formula	symmetry	system	functional	remark	O 1s core-level shift relative to the same site in the perfect crystal [eV]	O 1s binding energy minus its site-averaged value in the defect-free lattice [eV]	initial-state O 1s binding-energy shift with respect to the corresponding site in the pristine crystal [eV]	screening contribution to the O 1s binding-energy shift with respect to the corresponding site in the pristine crystal [eV]
InGaZnO4	P2/m	N on O's site, Ga and Zn ordered in rows, charge -1, on the O site with 2 Ga at 1.90 Å and 2 Zn at 1.99 to 2.34 Å, atom: O with 2 Ga at 1.83 to 2.35 Å and 2 Zn at 1.93 to 2.01 Å, 2.8 Å from the defect	r²SCAN ΔSCF	such values missed their lab check	-0.92	-0.84	-0.90	-0.02